First-principles data

[r2SCAN with spin–orbit coupling] Ba2Nb6O15(TeO3)2 (C2/m), electrons: Seebeck coefficient (1e+18 cm⁻³ doping, 300 K) = -656 uV/K, Seebeck coefficient (1e+19 cm⁻³ doping, 300 K) = -459 uV/K, Seebeck coefficient (1e+20 cm⁻³ doping, 300 K) = -270 uV/K, Seebeck coefficient (1e+21 cm⁻³ doping, 300 K) = -98 uV/K